Calculations on an isolated HfO<sub>2</sub>(101) slab of 6 cation layers cleaved from the bulk polar orthorhombic Pmn21 phase (indexed on a 3.4 × 5.1 × 3.8 Å cell, with 1 × (OH⁻ added on the positive face and H⁺ added on the negative face) per 26 Å² cell, faces named by its polarization as cut) with LDA on r2SCAN+rVV10 geometries (remark: not checked against measurements; the film left that phase as it relaxed, and what it became depends on the search; rough, as the bare film leaves this phase) yield a total-energy change per pair of compensating surface charges, relative to the bare film, with H<sub>2</sub>O consumed (negative if favored) of -0.844 eV.

With HSE06 on r2SCAN+rVV10 geometries, we obtain for a freestanding (001)-oriented Hf<sub>0.5</sub>Zr<sub>0.5</sub>O<sub>2</sub> thin film 6 cation layers thick, cut from the ferroelectric orthorhombic Pca2_1 phase (alternating hafnium and zirconium planes, polar direction c, 1 by 2 cell of area 53 Å² in which the positive face gains 1 OH⁻ and the negative face gains 1 H⁺) (remark: not checked against measurements; includes the effect of the field from its faces' net charge; rough, as the bare film leaves this phase) a total-energy change per pair of compensating surface charges, relative to the bare film, with H<sub>2</sub>O consumed (negative if favored) of -0.158 eV.